{"formula": "C2Cl4N3As", "sg": "Cmcm", "case": "on the lattice of C2Cl4N3P", "xc": "r2SCAN+D3(BJ)", "reciprocal of the direction-averaged inverse hole effective mass [mₑ]": 1.748}
{"formula": "In3Al2P3As2", "sg": "R3m", "case": "-2.4% biaxial strain in the (0001) plane", "xc": "PBEsol", "reciprocal of the direction-averaged inverse hole effective mass [mₑ]": 0.173, "total energy per atom referenced to zero strain [meV atom⁻¹]": 13.18, "mean biaxial stress (tension positive) [GPa]": -3.691}
{"formula": "AlGaIn₅N₇", "sg": "R3m", "case": "-0.5% [0001] uniaxial strain", "xc": "PBEsol", "remark": "doubtful", "reciprocal of the direction-averaged inverse hole effective mass [mₑ]": 0.645}
{"formula": "lanthanum zirconium oxide pyrochlore", "case": "-1.2% biaxial strain parallel to (111)", "xc": "PBEsol", "remark": "doubtful", "reciprocal of the direction-averaged inverse hole effective mass [mₑ]": 0.803}
{"formula": "Ruddlesden-Popper Ba2SnO4", "sg": "I4/mmm", "case": "-1% uniaxial strain along [110]", "xc": "PBEsol", "remark": "doubtful", "reciprocal of the direction-averaged inverse hole effective mass [mₑ]": 1.677}
{"formula": "AgYSe₂", "sg": "R-3m", "xc": "WC", "remark": "doubtful", "reciprocal of the direction-averaged inverse hole effective mass [mₑ]": 0.297}
{"formula": "Zn₂CuP₂O₈", "sg": "P-1", "xc": "r2SCAN", "reciprocal of the direction-averaged inverse hole effective mass [mₑ]": 2.154, "maximum site-projected spin moment [μB]": 0.680}
{"formula": "Lu₂Pb₂O₅", "sg": "P4/mmm", "case": "lattice fixed to that of Ba₂Lu₂O₅", "xc": "PBEsol", "reciprocal of the direction-averaged inverse hole effective mass [mₑ]": 0.567, "second-order elastic constant C11 [GPa]": 86.49, "second-order elastic constant C12 [GPa]": 164.0, "second-order elastic constant C13 [GPa]": 55.72, "second-order elastic constant C33 [GPa]": 114.9}
{"formula": "C₁₄H₁₈Br₂N₂Pd", "sg": "P-1", "xc": "optB88-vdW", "remark": "doubtful", "reciprocal of the direction-averaged inverse hole effective mass [mₑ]": 4.568}
{"formula": "SrLi6F8", "sg": "R-3", "xc": "LDA", "remark": "doubtful", "reciprocal of the direction-averaged inverse hole effective mass [mₑ]": 4.325}
{"formula": "MnSrSeO₆", "sg": "P312", "xc": "r2SCAN", "reciprocal of the direction-averaged inverse hole effective mass [mₑ]": 2.556, "polycrystalline shear modulus in the Voigt-Reuss-Hill approximation [GPa]": 59.02, "Young's modulus (Voigt–Reuss–Hill average) [GPa]": 152.1, "second-order elastic constant C11 [GPa]": 264.3, "second-order elastic constant C12 [GPa]": 108.8, "second-order elastic constant C13 [GPa]": 61.34}
{"formula": "Ba₂TeSe₂", "sg": "I4/mmm", "xc": "r2SCAN", "reciprocal of the direction-averaged inverse hole effective mass [mₑ]": 0.659, "median of the optical transition energies [eV]": 4.359}